DFT results

## α-ferrous sulphate, neutral missing O atom (V_O) (2-fold site), 36-atom simulation cell
r²SCAN results
mean outward shift of the defect site's first shell of neighbours: -0.151 Å
largest shift of a host atom: 0.160 Å

## Pd₃Cu, (0001) slab, thickness ~9 Å, Zn replacing the outermost Cu atoms
PBEsol results
work function: 5.10 eV

## gallium orthovanadate (space group Pnc2)
PBEsol results
energy of formation: -2.14 eV/atom

## (101̄0) Sc₃Ru₃BP₂ surface (space group P6̄2m), film thickness 22.6 Å
HSE12s results
work function: 3.57 eV

## YDS (space group P2₁/m), Se-for-Si substitution (Se_Si) (site 2 of 2), sublattice concentration 1/8
PBEsol results
substitution energy: 6.35 eV

## SrPtZn (space group P6₃/mmc)
HSE06 results
remark: doubtful: it includes the strain energy of another functional's geometry
energy of formation: -0.74 eV/atom

## Si2SeS (space group C2)
RPA@r2SCAN results
energy of mixing from SiS and SiSe in the C2/m structure: 1.327 meV/atom

## Ba₂SrInO (space group P4/mmm), Y-for-Ba substitution (Y_Ba), sublattice concentration 1/12
r²SCAN results
density of states within about 0.4 eV of the Fermi level: 0.586 states/eV per atom

## Mg₂CuTeO₆ (space group P1), neutral missing O atom (V_O) (site 5 of 6), supercell size: 30 atoms, reference: pure elements
PBEsol results
defect formation energy: 3.08 eV

## iridium, (0001) slab, thickness ≈ 13 Å
r²SCAN results
work function: 5.49 eV

## Sr3MgAl8 (space group R3m), neutral Sr-on-Mg antisite, 48-atom cell, from the pure elements
HSE06 results
remark: doubtful: it includes the strain energy of another functional's geometry
defect formation energy: -1.01 eV

## Nb₂W₂O₁₁ (space group R3̄m), freestanding sheet, 2-layer stack
HSE06+D3 results
ionization energy: 10.14 eV

## ordered Ta₀.₆₂₅Nb₀.₃₇₅C (space group P4/mmm), Hf-for-Ta substitution (Hf_Ta) (site 2 of 2), sublattice concentration 1/10
r2SCAN+SOC results
substitution energy: -0.95 eV

## lanthanum iron oxide (space group Imma)
mBEEF results
density of states within about 0.4 eV of the Fermi level: 0.180 states/eV per atom
spin polarisation near the Fermi level: -36.42 %
largest spin moment on one atom: 4.148 μB
experimental value: LaFeO3 (Pnma): ordered moment = 4.6 μB (for Fe)

## Pd4BiSe (space group C2/m)
r²SCAN results
lattice constant a: 7.391 Å
lattice constant b: 16.07 Å
lattice constant c: 4.620 Å

## NbMo₃S₃Se₅ (space group Cm)
rVV10 results
density of states within about 0.4 eV of the Fermi level: 0.367 states/eV per atom

## Ta2NbVO10 (space group Amm2), Ti substituting for Ta (site 1 of 2), 1 in 4
r²SCAN results
net spin moment of the cell: 1 μB
largest spin moment on one atom: 0.127 μB

## Pb₃S₂I₂ (space group C2/m)
PET-OMat-S (machine-learned potential) results
lowest optical phonon at the zone centre (negative if imaginary): 22.86 cm⁻¹

## BiTeO₃I (space group P2₁/c), Sb-for-Bi substitution (Sb_Bi), sublattice concentration 1/4
r2SCAN+rVV10 results
remark: doubtful: it includes the strain energy of another functional's geometry
substitution energy: 0.48 eV

## Bi₃SbS₂Te₄ (space group P1), neutral missing Te atom (V_Te) (next to 1 Bi and 2 Sb), 30-atom simulation cell
r2SCAN+D3(BJ) results
mean outward shift of the defect site's first shell of neighbours: -0.242 Å
largest shift of a host atom: 0.764 Å

## lanthanum aluminum germanide (space group P6₃/mmc), Hf-for-La substitution (Hf_La) (site 1 of 2), sublattice concentration 1/12
r²SCAN results
substitution energy: 2.45 eV

## two-layer pseudowollastonite (CaSiO3) (space group C2/c), Ag substituting for Ca (site 2 of 2), 1 in 6
PBEsol results
net spin moment of the cell: 1 μB
largest spin moment on one atom: 0.471 μB

## AuGaSe₂ (space group P4₂/m), I-for-Se substitution (I_Se), sublattice concentration 1/16
rev-vdW-DF2 results
remark: doubtful: it includes the strain energy of another functional's geometry
substitution energy: 0.99 eV

## ordered In₀.₃₇₅Ga₀.₆₂₅Se₀.₅S₀.₅ (space group Pm), freestanding sheet, 2-layer stack
HSE06+D3(BJ) results
theoretical smallest direct gap: 2.275 eV
hole mass (harmonic mean over directions): 5.780 m_e